First-principles data

[r2SCAN] BiPd (P6_3/mmc): enthalpy of formation = -0.30 eV per atom